{"compound": "C16H17NO3", "space_group": "P-1", "method": "r2SCAN+rVV10", "energy above the convex hull [meV atom⁻¹]": 146, "cohesive energy (E_coh) [eV per atom]": 4.99, "density ρ [g/cm^3]": 1.41}
{"compound": "Sc4Ru3Ag", "space_group": "R-3m", "method": "DFT (r2SCAN)", "remark": "metallic, and in good metals electrons carry most of the heat", "K/μ": 2.35, "P-wave velocity V_P [km s⁻¹]": 5.42, "speed of sound (transverse waves) [km s⁻¹]": 2.82, "average acoustic velocity [km s⁻¹]": 3.16, "θ_Debye [K]": 366, "κ_min [W m-1 K-1]": 0.93}